gaseous Ti(CH2tBu)Cl2, name: dichloro(neopentyl)titanium by ωB97M-V//ωB97X-D3(BJ) (remark: not checked against measurements) => adiabatic electron affinity EA_ad (anion undergoes rearrangement) 1.67 eV
gaseous FeH, name: iron monohydride by r2SCAN-D4//ωB97X-D3(BJ) => EA_ad 0.92 eV
gaseous WCl5(NCMe), name: (acetonitrile)pentachlorotungsten by PBE0-D3(BJ)//ωB97X-D3(BJ) (remark: not checked against measurements; the ion may have a lower form) => EA_ad 2.98 eV
gaseous GaMe3(thf), name: trimethyl(tetrahydrofuran)gallium by PBE0-D3(BJ)//ωB97X-D3(BJ) (remark: not checked against measurements; the ion is at best metastable; a dipole-bound anion wouldn't show in this basis) => AEA (anion consists of loosely bound fragments) -0.44 eV
gaseous AlMe2(hmds), name: (bis(trimethylsilyl)amido)dimethylaluminium by B2GP-PLYP-D3(BJ)//ωB97X-D3(BJ) (remark: not checked against measurements; the ion is at best metastable) => EA_ad -0.05 eV, anion vertical electron detachment energy (VEDE) 1.06 eV
gaseous ZnCpMe, name: (cyclopentadienyl)(methyl)zinc by CCSD(T)//ωB97X-D3(BJ) (remark: not checked against measurements; the ion is at best metastable) => adiabatic electron affinity EA_ad (anion undergoes rearrangement) -0.33 eV, E(neutral) − E(anion) at the rearranged anion geometry 0.88 eV
gaseous IrClBr3, name: tribromochloroiridium by r2SCAN-D4//ωB97X-D3(BJ) (remark: not checked against measurements; a ground state's spin is unsure; this method's vertical and adiabatic electronic energies are in an impossible order, so at least one is poor) => EA_ad 4.21 eV
gaseous Zr(NHMe)(NMe2)3, name: tris(dimethylamido)(methylamido)zirconium by r2SCAN-D4//ωB97X-D3(BJ) (remark: not checked against measurements; the ion is at best metastable) => EA_ad -0.30 eV, anion vertical electron detachment energy (VEDE) 0.44 eV
gaseous Cr(CO)4(N2), name: tetracarbonyl(dinitrogen)chromium by ωB97M-V//ωB97X-D3(BJ) (remark: not checked against measurements) => EA_ad 1.64 eV, anion vertical electron detachment energy (VEDE) 1.92 eV
gaseous Sb(NEtMe)(OH), name: (ethylmethylamido)(hydroxo)antimony by ωB97M-V//ωB97X-D3(BJ) (remark: not checked against measurements) => EA_ad 1.14 eV